We ran r2SCAN+rVV10 on a lone Pt ad-atom directly on NiAl(110), with no layer in between and found that its distance to the nearest Ni atom (at its lowest site) is 2.43 Å, its height above the clean surface's outermost atom (at its lowest site) is 1.54 Å, its Bader charge (at its lowest site) is -1.25 e and its magnitude of its Hirshfeld spin moment (at its lowest site) is 0.00 μB.